First-principles data

| crystal | space group | system | method | remark | result |
|---|---|---|---|---|---|
| gaseous GeF2(OH)2⁻ | - | doublet, anion of: difluorodihydroxygermane | ωB97X-D3(BJ) | - | ZPE correction 0.858 eV; lowest normal-mode frequency (harmonic) 146 cm-1; largest harmonic wavenumber 3875 cm-1 |
| the gas-phase dissociation Sb(NMe2)2 → Sb(NMe2) + NMe2 | - | - | B2GP-PLYP-D3(BJ)//ωB97X-D3(BJ) | not checked against measurements; a ground state's spin is unsure | dissociation energy at 0 K 2.08 eV |
| W at the Σ11 (113)[1-10] symmetric tilt grain boundary in fcc Ir | - | substituting for Ir 1.3 Å from the boundary plane, one solute atom per 0.86 nm² | r2SCAN meta-GGA | this method missed its lab check | E$_{seg}$ vs. substitutional solute in bulk Ir (E$_{seg}$ < 0: segregation favored) 0.06 eV |
| polar orthorhombic (Pca21) HfO2 with Si on 6.25% of the cation sites | - | (001) film at -1% biaxial strain, one quasi-random Hf30Si2O64 cell | r2SCAN+rVV10 | - | Si effective coordination number 5.5; average length of bonds to Si 1.810 Å; Hf effective coordination number 6.5; average length of bonds to Hf 2.112 Å; O effective coordination number 3.1; average length of bonds to O 2.078 Å |
| cubic Si | Fd$\bar{3}$m, #227 | brittle cleavage along a (110) sheet of Ge solutes occupying Si lattice sites, Ge areal density 1.19 nm⁻², i.e. 1 per 4 in-plane primitive cells, uncharged cell, interlayer spacing 1.92 Å at the cut | r2SCAN meta-GGA | - | cleavage stress σ at an opening of 0.25 Å (unrelaxed) 17.0 GPa; cleavage stress σ at an opening of 0.45 Å (unrelaxed) 23.1 GPa; cleavage stress σ at an opening of 0.65 Å (unrelaxed) 25.3 GPa; cleavage stress σ at an opening of 0.72 Å (unrelaxed) 25.4 GPa; cleavage stress σ at an opening of 0.9 Å (unrelaxed) 24.8 GPa; cleavage stress σ at an opening of 1.4 Å (unrelaxed) 18.0 GPa |
| hydroxylated α-cristobalite SiO$_{2}$(101) with 4.9 single silanols per nm² | - | reaction O-HfCl3* + H2O2 → O-HfCl2(OOH)* + HCl (co-reactant's ligand exchange; following O-H* + HfCl4 → O-HfCl3* + HCl; the grafted Hf is bonded to one O and one OH of the surface), surface cell area 1.63 nm² | transition-state theory on r2SCAN+rVV10 | this method missed its lab check on barriers; the products lie above the transition state | base-10 logarithm of the rate constant (s⁻¹) at 400 °C, with the adsorbed state as the initial state 5.8 |
| adsorbed CH$_{4}$ on rutile TiO$_{2}$(110) after fluorination to 5.2 terminal plus 5.2 bridging F per nm² | - | molecular adsorption, coverage 0.87 nm⁻² | r2SCAN+rVV10 | the surface is metastable, as it has a lower form | Bader charge on the adsorbate (net, positive for electron loss) 0.01 e; adsorption-induced vacuum level shift -0.04 eV |
| gas-phase reaction AsHMe2 → AsMe2 + H | - | - | PBE0-D3(BJ) | - | bond dissociation energy at 298 K (as an enthalpy) 292.4 kJ/mol; ΔS(298 K, 1 bar) for the reaction 114 J/(mol K) |
| 4H-SiC | P6$_{3}$mc, #186 | O$_{\mathrm{i}}$-N$_{\mathrm{i}}$, 4H polytype, charge +2, spin 1/2, about Cs symmetry, nucleus: C with 1 N at 1.43 Å, 1 O at 1.43 Å and 2 Si at 1.90 Å, 1.43 Å from the atom with the most spin | r2SCAN on HSE06 geometries | - | Voronoi spin population of the atom 0.092 electrons |
| gaseous iPr | - | name: isopropyl radical | ωB97X-D3(BJ) | - | shortest C–H bond length 1.084 Å; largest bond distance r(C–H) 1.102 Å; C–C bond distance 1.489 Å |
| amorphous Ga-Zn oxide (Ga:Zn = 5:1) | - | Ga atom (neighbours O at 1.82, 1.84, 1.85 and 1.85 Å; nearest metal Ga at 3.07 Å), defect-free, quenched sample 1 | HSE06 ΔSCF on r2SCAN geometries | not checked against measurements; a learned potential made the glass | core-electron binding energy shift ΔCEBE of Ga 2p from the Ga mean in the defect-free film 0.23 eV |
| InGaZnO$_{4}$ in the amorphous state | - | In atom (bonded to 4 O and 1 H; to 5 O without the defect; 1.96 Å from the defect) at interstitial H (charge -1; as H on metal; nearest metals Zn at 1.6 Å, In at 2.0 Å, Zn at 2.5 Å, Zn at 2.5 Å and Ga at 3.0 Å) | r2SCAN meta-GGA | not checked against measurements; a learned potential made the glass; usually not the lowest form at this charge; without the cell's charged background, about 0.2 eV higher per unit of positive charge; with the core hole its sign may differ | initial-state In 1s core-level binding energy shift relative to the In average in the defect-free film -0.53 eV; change in the atom's initial-state In 1s binding energy on introducing the defect -0.07 eV |
| wurtzite AlN with Ca on 8.33% of the cation sites and Hf on 8.33% of the cation sites | - | (0001) film at +1% biaxial strain, one quasi-random Al40Ca4Hf4N48 cell | DFT (PBEsol) | not checked against measurements | static dielectric constant perpendicular to c at fixed strain 9.43; ε$_{∥}$(0) for E ∥ c at fixed strain 12.12 |
| formation of cyclo[CH$_{2}$CH$_{2}$CH$_{2}$CHCH]* and H* from cyclo[CH$_{2}$CH$_{2}$CH$_{2}$CH$_{2}$CH]* on the Ru(0001) facet | - | - | optB88-vdW//rev-vdW-DF2 | the same calculation in rev-vdW-DF2 missed its lab check | activation barrier relative to the adsorbed reactant 0.13 eV |
| gas-phase DEA reaction GeOCl$_{2}$ + e⁻ → GeOCl⁻ + Cl | - | - | r2SCAN-D4//ωB97X-D3(BJ) | not checked against measurements | thermochemical onset at 0 K -0.05 eV |
| a-Al$_{2}$O$_{3}$ with an OH site density of 7.2 sites/nm² | - | reaction [C6H5N]H* + Mo(NMe2)4 → [C6H5N]Mo(NMe2)3* + HNMe2 (Mo(NMe2)4 = tetrakis(dimethylamido)molybdenum) at a full inhibitor layer of aniline (bound by aniline + OH* → C6H6N* + H2O; 4.5 per nm²), less one molecule per cell,, 1.11 nm² surface unit cell | optB88-vdW//r2SCAN+rVV10 | not checked against measurements; one patch of a glass that a learned potential made; the slab has a lower form | reaction energy before product desorption, relative to the separated reactants 1.08 eV |
| •As≡Ga3 center near the interface of HfO$_{2}$ on GaAs(110) | - | 1.2 Å into the GaAs from interface 2, the lower (110) face of GaAs against HfO2, total charge 0, reaction: As• + H2 → As-H + H | RPBE | one path at one site in one model; the released atom ends up bonded, not free; not checked against measurements | ΔE$_{IS}$ vs. DB⁰ + H$_{2}$(g) 0.81 eV; apparent reaction barrier measured from the isolated neutral dangling bond and gaseous H$_{2}$ 1.46 eV; formation energy of the final state from the neutral dangling bond and gas-phase H$_{2}$ 0.91 eV; reaction energy for infinitely separated reactants and products 1.89 eV |
| TiN(001)/a-ZrO$_{2}$/TiN(001) sandwich structure | - | interface-2 | DFT (PBEsol) | one small model of the interface; the same calculation in HSE06 failed its lab check on electron barriers | hole injection barrier from the electrode Fermi level into the oxide valence band 2.94 eV |
| tetragonal SrZn$_{11}$ | I4$_{1}$/amd, #141 | r2SCAN-relaxed structure | r2SCAN+SOC + Boltzmann transport with a constant mean free path | the same calculation in r2SCAN missed its lab check; the mean Hall coefficient's sign depends on the scattering that is assumed | ordinary R$_{H}$ (B ∥ a, B → 0, 295 K) 3.56 ×10⁻¹⁰ m³/C; ordinary weak-field Hall coefficient at 295 K with the field along the c axis (negative for electron-like carriers) -0.076 ×10⁻¹⁰ m³/C; ordinary Hall effect (OHE) coefficient averaged over orientations at 295 K (weak field, negative for electrons) 2.35 ×10⁻¹⁰ m³/C |
| Ni/Si-terminated NiSi(111) with one Ni atom 4.0 Å below the surface replaced by Ag | - | axes chosen so that b < a < c | RPBE on rescaled rev-vdW-DF2 geometries | the same calculation in rev-vdW-DF2 missed its lab check on pure metals | E$_{f}$(Ag_Ni) vs. solid Ag and FM bulk Ni 2.34 eV |
| the reaction Al(C2H5)Cl2* → Al(C2H5)Cl* + Cl* on Al-terminated RuAl(100) | - | - | r2SCAN+rVV10//rev-vdW-DF2 | this method puts whole depositions too far uphill | reaction energy E$_{rxn}$, non-interacting separate adsorbates 0.63 eV |
| Ge | - | O$_{\mathrm{Ge}}$, charge state -1, 1 unpaired electron, off-center O, resembling a vacancy-interstitial pair, phonon-carrier scattering neglected, defect concentration 1×10²⁰ cm⁻³ | HSE06 (partly with r2SCAN force constants) + T-matrix and Boltzmann transport | the same calculation in r2SCAN missed its lab check on dopants that give free carriers; leaves out scattering by the defect's spin or reorientation; from a small supercell, whose images affect the defect strongly; rough, as an atom is too loosely held to be harmonic | mode-averaged phonon-defect scattering rate at ν = 0.5 THz 0.24 ns⁻¹; mode-averaged phonon-defect scattering rate at ν = 1 THz 5.3 ns⁻¹; mode-averaged phonon-defect scattering rate at ν = 1.5 THz 120 ns⁻¹; mode-averaged phonon-defect scattering rate at ν = 2 THz 120 ns⁻¹; mode-averaged phonon-defect scattering rate at ν = 3 THz 100 ns⁻¹; mode-averaged phonon-defect scattering rate at ν = 4 THz 58 ns⁻¹ |
| symmetric Σ19 [1$\bar{1}$0] (331) tilt boundary of BCC niobium | - | - | DFT (PBEsol) | not checked against measurements; the work of separation may be too high; may not be converged; may depend on the cell's size | W$_{sep}$ (work of separation) 3.87 J/m² |
| reaction Ta(N(CH3)2)* + H* → Ta* + HN(CH3)2* on N-terminated ε-TaN(10-11) | - | - | rev-vdW-DF2 | this method missed its lab check; the saddle is only one stage's, and another may be higher; DFT didn't follow the whole path | activation energy relative to the separately adsorbed reactants 2.33 eV |
| gas-phase dissociative electron attachment e⁻ + Ni(EtCp)F → Ni(EtCp)⁻ + F | - | - | r2SCAN-D4//ωB97X-D3(BJ) | not checked against measurements; a ground state's spin is unsure | thermochemical onset at 0 K 4.73 eV |
| pair of neutral Mo and In atoms in vacuum | - | zero of energy at infinitely separated atoms, lowest electronic state obtained | scalar-relativistic LDA | not checked against measurements | potential energy of interaction with the atoms 1.4 Å apart 43.22 eV; potential energy of interaction with the atoms 1.5 Å apart 28.40 eV; potential energy of interaction with the atoms 1.6 Å apart 18.29 eV; potential energy of interaction with the atoms 1.8 Å apart 7.013 eV; potential energy of interaction with the atoms 2 Å apart 2.112 eV; potential energy of interaction with the atoms 2.2 Å apart -0.317 eV |
| hydrogenated amorphous SiCN with 39 atomic percent hydrogen (simulated as Si$_{36}$N$_{22}$C$_{28}$H$_{54}$) | - | one H2O molecule, single-cell bottleneck, center-to-nearest-atom distance 1.24 Å in the pristine glass, closest approach 1.76 Å between H and N | rev-vdW-DF2 on r2SCAN+rVV10 geometries | not checked against measurements; the glass is a bond-switching model; for the intact gas, which may also react with the glass | permeation barrier (highest point on the lowest-barrier path through the glass, relative to the free gas) 0.87 eV; bottleneck energy of the easiest diffusion path through the glass, relative to the most stable site 1.57 eV |
| fluorinated silicate glass (SiOF) containing 7 at.% F (Si$_{36}$F$_{8}$O$_{68}$ cell) | - | reaction Si-O + NH3 → Si-NH2 + H-O of one molecule with one Si-O bond, for the bond that gave the lowest TS in the search | rev-vdW-DF2 on r2SCAN+rVV10 geometries | barely checked against measurements; the glass is a bond-switching model; probably about 0.2 eV too low, to judge by coupled cluster on molecules; includes the molecule's move from another atom, where it may react more easily | energy barrier relative to the most stable pre-reaction complex at the bond 0.72 eV |
| gaseous GaOBr | - | name: bromooxogallium | binary-encounter-Bethe (BEB) theory on Hartree-Fock orbitals with an ωB97M-V threshold | not checked against measurements | total EI cross section (100 eV) 7.97 Å²; total EI cross section (200 eV) 6.51 Å²; total EI cross section (500 eV) 4.03 Å²; total EI cross section (1000 eV) 2.53 Å² |
| model native oxide of W: a-WO$_{3}$, 4.1 OH nm⁻² | - | reaction O-H* + Hf(NMe2)4 → O-Hf(NMe2)3* + HNMe2 (Hf(NMe2)4 = tetrakis(dimethylamido)hafnium) at a full inhibitor layer of bis(dimethylamino)dimethylsilane (bound by SiMe2(NMe2)2 + 2 H* → SiC4H13N* + C2H7N; 2.0 per nm²), less one molecule per cell,, 1.46 nm² periodic slab, gas held at 10 Pa | transition-state theory on HSE06-D3(BJ)//r2SCAN+rVV10 | not checked against measurements; from a constrained structure, not a true saddle; one patch of a glass that a learned potential made; the true top may be higher; with estimated vibrations | log10 of the first-order rate constant for reaction of the adsorbed species, in s⁻¹, at 250 °C 0.4 |
| the reaction CCHCHCC* → CCHCHC* + C* on Rh(211) | - | - | harmonic transition-state theory on optB88-vdW//rev-vdW-DF2 | the same calculation in rev-vdW-DF2 missed its lab check on barriers | log10 of the forward rate coefficient in s⁻¹ at 200 °C -1.2; log10 of the forward rate coefficient in s⁻¹ at 300 °C 1.4; log10 of the forward rate coefficient in s⁻¹ at 400 °C 3.2; common logarithm of the rate constant of the back reaction in s⁻¹ per site, at 300 °C and unit coverages -0.5 |
| gaseous CoS2 | - | name: cobalt disulfide | CCSD(T)//ωB97X-D3(BJ) | not checked against measurements; a ground state's spin is unsure | ionization energy without geometry relaxation 9.14 eV; adiabatic ionisation energy to the rearranged cation 7.16 eV; electron affinity (vertical) 3.56 eV; adiabatic electron affinity (AEA) 3.64 eV; vertical detachment energy of the anion 3.68 eV |